Simulation summary

anatase polymorph of TiO2 with 1 Ga and 1 Sb incorporated substitutionally at Ti sites for every 16 formula units, Pm-symmetry configuration, lowest in energy of those found, stress σ = 0
functional: r²SCAN+rVV10
remark: not checked against measurements
mean bond length of Ti: 1.946 Å
effective coordination number of Ti: 5.9
mean bond length of Sb: 1.966 Å
effective coordination number of Sb: 6
mean bond length of Ga: 1.974 Å
effective coordination number of Ga: 6

anatase polymorph of TiO2 with substitution of 1 Ti by Gd and 1 O by F in every 16 formula units, Pm-symmetry configuration, lowest in energy of those found, stress σ = 0
functional: r²SCAN+rVV10
remark: not checked against measurements
mean bond length of Ti: 1.942 Å
effective coordination number of Ti: 5.8
mean bond length of Gd: 2.218 Å
effective coordination number of Gd: 5.8

substitutionally doped TiO2 (α-PbO2 prototype, 16 formula units) with B occupying 1 of the Ti sites and F occupying 1 of the O sites, stress-free P1 structure, lowest-energy arrangement identified
functional: r²SCAN+rVV10
remark: not checked against measurements; the α-PbO2-type cell's phonons weren't tested
mean bond length of Ti: 1.937 Å
effective coordination number of Ti: 5.5
mean bond length of B: 1.387 Å
effective coordination number of B: 3

anatase polymorph of TiO2 with 1 Y and 1 Sb incorporated substitutionally at Ti sites for every 16 formula units, stress-free C2 structure, lowest-energy arrangement identified
functional: r²SCAN+rVV10
remark: not checked against measurements
mean bond length of Ti: 1.947 Å
shortest bond of Ti: 1.842 Å
effective coordination number of Ti: 5.8
largest displacement of Ti from its ideal site: 0.14 Å
mean bond length of Sb: 1.980 Å
shortest bond of Sb: 1.974 Å

rutile-structured TiO2 with Ti-site co-substitution of 1 Zn and 1 W per 16-f.u. supercell, lowest-energy configuration found, zero stress, space group Fmm2
functional: r²SCAN+rVV10
remark: not checked against measurements
mean bond length of Ti: 1.952 Å
shortest bond of Ti: 1.843 Å
effective coordination number of Ti: 5.9
largest displacement of Ti from its ideal site: 0.10 Å
mean bond length of W: 1.910 Å
shortest bond of W: 1.857 Å

α-PbO2-type TiO2 with 3 Sb and 1 Li both substituting for Ti per 16 formula units, stress-free C2 structure, lowest-energy arrangement identified
functional: r²SCAN+rVV10
remark: not checked against measurements; the α-PbO2-type cell's phonons weren't tested
mean bond length of Ti: 1.939 Å
effective coordination number of Ti: 5.5
mean bond length of Sb: 1.980 Å
effective coordination number of Sb: 6
mean bond length of Li: 2.076 Å
effective coordination number of Li: 5.6